Simulation summary

According to r2SCAN+rVV10, a vacuum-separated Hf0.5Zr0.5O2 (111) slab containing 5 cation layers and constructed from the monoclinic structure (space group P21/c) (hafnium planes alternating with zirconium planes, each surface having 1 oxygen atom(s) per 49 Å² cell replaced with 2 chlorine atoms apiece) (remark: not checked against measurements) has a mean cation–Cl bond length for 2-coordinate Cl at the surface of 2.65 Å, a Bader partial charge averaged over surface chlorine atoms bridging 2 cations of -0.68 e, a mean cation–O bond length for 2-coordinate O at the surface of 1.97 Å, a Bader partial charge averaged over surface oxygen atoms bridging 2 cations of -1.23 e, a mean cation–O bond length for 3-coordinate O at the surface of 2.15 Å and a Bader partial charge averaged over surface oxygen atoms bridging 3 cations of -1.32 e.
At the PBEsol + Landauer transport level, S substituting for Si at the Σ9 (221)[1-10] symmetric tilt grain boundary in fluorite CoSi2 (2.36 solute atoms/nm²) (remark: the same calculation in r2SCAN missed its lab check on pure metals' clean boundaries; may not be converged) shows an additional specific resistance due to the solute of -0.11 fΩ m², an AR of 1.79 fΩ m², a mean electron reflectivity of 59.5 % and a specific Landauer conductance (per unit area) of 0.3323 ×10¹⁵ S/m².